Formula  Case  Functional  Al–Cl distance (bond formed in the reaction) [Å]  MBO of the Al–Cl bond that forms in the reaction
the transition state of the gas-phase ligand exchange Ti(CH3)CpCl2 + Al(CH3)3 → Ti(CH3)2CpCl + Al(CH3)2Cl  singlet path, step 2 of 2  ωB97X-D3(BJ)  2.15  1.00
the reactant complex of the gas-phase ligand exchange SiHCl(CH3)2 + Al(CH3)3 → SiH(CH3)3 + Al(CH3)2Cl  singlet  ωB97X-D3(BJ)  2.59  0.29